{"formula": "Mn2InSbTe", "sg": "I4mm, No. 107", "xc": "r²SCAN", "magnetic moment per atom [μ_B/atom]": 0.00}
{"formula": "PbLuCuSe3", "sg": "Cmcm, No. 63", "xc": "r2SCAN+rVV10", "magnetic moment per atom [μ_B/atom]": 0.00}
{"formula": "Ca2NiFeO6", "sg": "P2_1/c, No. 14", "xc": "r²SCAN", "magnetic moment per atom [μ_B/atom]": 0.40}
{"formula": "CaNi2Si", "sg": "R-3m, No. 166", "xc": "r²SCAN", "magnetic moment per atom [μ_B/atom]": 0.00}
{"formula": "TiCo2As", "sg": "Fm-3m", "xc": "r²SCAN", "magnetic moment per atom [μ_B/atom]": 0.70}
{"formula": "Ba2CdBi2", "sg": "Ibam, No. 72", "xc": "GGA-PBE", "magnetic moment per atom [μ_B/atom]": 0.00}
{"formula": "LaOs2Ga2B", "sg": "P4/mmm", "xc": "r²SCAN", "magnetic moment per atom [μ_B/atom]": 0.00}
{"formula": "TlAgLu2Se4", "sg": "R-3m", "xc": "r2SCAN+rVV10", "magnetic moment per atom [μ_B/atom]": 0.00}